Formula	Space group	Method	Result
La6Ag5Sn	Immm	r2SCAN	interband ε2 (0.5 eV) 76; interband ε2 (0.75 eV) 41; interband ε2 (1 eV) 26; interband ε2 (1.25 eV) 26; interband ε2 (1.5 eV) 20; interband ε2 (2 eV) 13
Mg4InGa3	P4/mmm	r2SCAN	electrons per atom (filled shells, In 5s) 1.5; band centre from the Fermi level (filled shells, In 5s) -5.52 eV; electrons per atom (filled shells, In 5p) 2.8; band centre from the Fermi level (filled shells, In 5p) -3.12 eV; electrons per atom (filled shells, Ga 4s) 1.6; band centre from the Fermi level (filled shells, Ga 4s) -5.83 eV
RbCdCl3	Pnma	HSE06	computed band gap 5.12 eV
Sr2PdCu3Sn4	P-4m2	r2SCAN	quadrupole coupling size (Pd) 31.5 MHz; highest NQR line (Pd) 9.46 MHz